Computed values

* Co4Ir3 (#139): DFT (r2SCAN) intraband plasma frequency 5.35 eV, root-mean-square Fermi velocity 3.75 ×10⁵ m/s, ρλ 7.17 ×10⁻¹⁶ Ω m², minimum plasma frequency 2.95 eV, maximum Drude plasma frequency 6.21 eV, resistivity–mean free path product along the best axis 5.26 ×10⁻¹⁶ Ω m²
* HfCuAs2 (#129): DFT (r2SCAN) intraband plasma frequency 4.71 eV, root-mean-square Fermi velocity 6.13 ×10⁵ m/s, ρλ 15.3 ×10⁻¹⁶ Ω m², minimum plasma frequency 2.55 eV, maximum Drude plasma frequency 5.47 eV, resistivity–mean free path product along the best axis 11.5 ×10⁻¹⁶ Ω m²